Calculated properties

- Pt7Sb2Sn [I4/mmm], (100)-oriented surface, 7.9 Å thin film: HSEsol N(E) within ~0.2 eV of EF 0.332 states/eV per atom
- Bi2In6Ni [P-62m], (10-10)-oriented surface, 13.8 Å thin film: HISS N(E) within ~0.2 eV of EF 0.331 states/eV per atom
- SrCu3Ge2 [C2/m], (110) surface, 7.8 Å film: r2SCAN+D3(BJ)-ATM N(E) within ~0.2 eV of EF 0.438 states/eV per atom
- Mg4ScZn5 [P4/mmm], (101)-oriented surface, 12.8 Å thin film: GGA-PBEsol (remark: doubtful) N(E) within ~0.2 eV of EF 0.509 states/eV per atom
- NpOs2Si2 [I4/mmm], (100)-oriented surface, 6.2 Å thin film: DFT-LDA N(E) within ~0.2 eV of EF 2.437 states/eV per atom, spin polarization near the Fermi level 71.69 %, largest single-site spin moment (m_max) 3.662 Bohr magnetons
- Au3Sb2 [Ibam], (010) surface, 11.3 Å film: r²SCAN N(E) within ~0.2 eV of EF 0.420 states/eV per atom
- Pd2SbSr [Pnma], (100)-oriented surface, 11.6 Å thin film: HISS+SOC N(E) within ~0.2 eV of EF 0.410 states/eV per atom
- Au2CaSi2 [I4/mmm], (100)-oriented surface, 10.8 Å thin film: TM N(E) within ~0.2 eV of EF 0.404 states/eV per atom
- NiTi [P21/m]: HSE N(E) within ~0.2 eV of EF 0.279 states/eV per atom, average vF 4.110 10⁵ m/s
- ZrRh5In4 [P4/mmm], (110) surface, 9.2 Å film: HSE N(E) within ~0.2 eV of EF 0.341 states/eV per atom
- MgNi2Sc3 [P4/mmm], (101)-oriented surface, 9.1 Å thin film: DFT-LDA N(E) within ~0.2 eV of EF 0.997 states/eV per atom
- In2LaNi9 [P4/mbm], (100)-oriented surface, 8.2 Å thin film: optPBE-vdW N(E) within ~0.2 eV of EF 1.223 states/eV per atom, spin polarization near the Fermi level -46.50 %, largest single-site spin moment (m_max) 0.359 Bohr magnetons